Formula, System, Method, Remark, Result
α-cristobalite SiO2(101) surface with 4.9 single silanol groups per nm², "surface O atom (bonded to H and Si, and to Hf of the adsorbate; donating an H bond to O; level with the adsorbate-free surface's top heavy atom) beside the adsorbed product of the step O-HfCl3* + H → O-HfCl2* + HCl (earlier: HfCl4 binds at O-H and loses Cl as HCl), coverage 0.61 per nm²", r²SCAN+rVV10, the product may have lower forms, bonded O–H distance 0.97 Å; bonded O–Si distance 1.68 Å; O–Hf bond length to the adsorbate 2.30 Å; hydrogen-bond distance from the donated H to the O acceptor 2.25 Å
surface-hydroxylated m-HfO2(-111) (2.3 OH_t and 2.3 OH_br per nm²), "O atom (in GaHO; bonded to H and Ga, and to Hf of the surface) of the adsorbed product of the step O-H* + O-Ga(OH)2* → (O)2Ga(OH)* + H2O (earlier: GaMe3 binds at O-H and loses Me as CH4, then H2O replaces the grafted group's Me with OH, releasing CH4 (twice)), coverage 0.76 per nm²", r²SCAN+rVV10, the product may have lower forms, bonded O–H distance 0.97 Å; bonded O–Ga distance 1.86 Å; interatomic distance of the O-Hf bond (adsorbate to substrate) 2.33 Å; vertical distance above the highest heavy atom of the adsorbate-free surface 0.6 Å